Calculated properties

Crystal; Space group; Case; Method; Result
trigonal Fe5TiO9; P3c1; gap: HSE06, wavelength: 193, period: 100, width: 30, height: 150; Meep, on r2SCAN; "extinction ratio of the wire grid at 193 nm 19.7 dB; wire-grid polarizer transmittance at 193 nm 27 %"
orthorhombic HfTaSb; Pnma; -; DFT (r2SCAN); calculated Eg 0.0 eV